## W2VSnS8 (Imm2, orthorhombic), (010) in-plane biaxial strain of -0.75%
r²SCAN+D3(BJ) results
density of states within about 0.4 eV of the Fermi level: 0.206 states/eV per atom
spin polarisation near the Fermi level: 33.97 %
largest spin moment on one atom: 1.245 μB
energy relative to the unstrained cell: 1.587 meV/atom
mean in-plane stress, positive in tension: -1.818 GPa

## Si4AsN3O2 (P1, triclinic), P1 site ordering, fraction of unlike pairs = 42%
evGW@r²SCAN results
theoretical band gap: 5.43 eV

## Hf2CoAl3 (Cmmm, orthorhombic)
MACE-MPA-0 (machine-learned potential) results
bulk modulus: 125 GPa

## Pb2HgSe3 (Immm, orthorhombic)
MACE-MPA-0 (machine-learned potential) results
lowest optical phonon at the zone centre (negative if imaginary): -33.78 cm⁻¹

## Hf4S (Pm-3m)
r²SCAN results
Poisson's ratio (Hill average): 0.258
longitudinal speed of sound in a polycrystal: 4.582 km/s
transverse speed of sound in a polycrystal: 2.618 km/s
elastic Debye temperature: 310.9 K

## CuAg (Pmma, orthorhombic)
GGA-PBEsol results
bulk modulus: 136 GPa

## In2PbF4 (I4/mmm)
GW (G0W0 from PBEsol) results
onset of strong absorption (10 per μm): 3.315 eV
reflectance at 589 nm: 16.66 %
refractive index at 589 nm: 2.379
extinction coefficient at 589 nm: 0.000
refractive index at 193 nm: 1.263
extinction coefficient at 193 nm: 1.002

## Fe2Ni5Pd5 (Pmmm), Pmmm order with 33% unlike pairs
BEEF-vdW results
theoretical band gap: 0.00 eV

## Cu2Au3Ge (Cmmm, orthorhombic)
BEEF-vdW results
density of states within about 0.2 eV of the Fermi level: 0.297 states/eV per atom

## CoPtAs (F-43m, cubic)
MS-B86bl results
volume: 15.0 Å³ per atom

## Mg2LaBiO6 (R3), R3 order with 50% unlike pairs
GGA-PBEsol results
energy relative to the R3 order with 100% unlike pairs: 66.64 meV/atom

## Cu2C3S3 (P-1, triclinic), pressurized to 12 GPa
HSE results
theoretical band gap: 0.00 eV

## PtAg3 (Pm-3m, cubic)
MACE-MPA-0 (machine-learned potential) results
volume: 17.2 Å³ per atom

## Cs2LiRhF6 (P-3m1, trigonal), [11-20] axis strained by +2%, remaining dimensions unchanged
DD-r²SCANH results
theoretical band gap: 7.88 eV

## SrCu2O2 (I4_1/amd, tetragonal), uniaxially strained by +2.25% along [110]
rigid-ion Morse (force field) results
remark: doubtful: it relaxed to a cell whose proportions differ from the given one's by over 8%
energy relative to the unstrained cell: 0.978 meV/atom
uniaxial stress, positive in tension: 1.026 GPa

## CsRbLa2O4 (P-6m2, hexagonal), uniaxially strained by -1% along [1-100]
r²SCAN results
median energy of the optical transitions: 8.991 eV
energy relative to the unstrained cell: 0.880 meV/atom
uniaxial stress, positive in tension: -1.286 GPa

## ZnSiSe (P3m1, trigonal)
r²SCAN+SOC results
density of states within about 0.2 eV of the Fermi level: 0.299 states/eV per atom
mean Fermi velocity: 8.831 10⁵ m/s

## kesterite-type CZTS, pressurized to 4 GPa
GGA-PBEsol results
remark: doubtful: the gap is so narrow that the bands may be inverted
electron effective mass: 0.07 electron masses

## Ge3Cl4Br2 (P-3m1, trigonal), cell parameters taken from Sn3Cl4Br2
SCAN+rVV10 results
hole mass (harmonic mean over directions): 1.715 m_e

## C2H12Ga2N2 (P2_1/c, monoclinic), +1.5% [001]/[010] shear strain
rVV10 results
energy relative to the unstrained cell: 0.073 meV/atom
shear stress: 0.119 GPa

## tetragonal yttrium disilicide
LAK results
remark: doubtful: it includes the strain energy of another functional's geometry
formation energy: -0.46 eV per atom

## FeNi2Ga (P4/mmm, tetragonal)
r²SCAN results
magnetic moment: 0.98 μB per atom
measured: FeNi2Ga (orthorhombic martensite): saturation moment per atom = 0.792 μB (5 K)

## In2SnGeSe4 (P2/m, monoclinic)
r²SCAN results
volume: 25.0 Å³ per atom

## NaInHfF6 (P312)
PET-OMat-S (machine-learned potential) results
lowest optical phonon at the zone centre (negative if imaginary): 50.17 cm⁻¹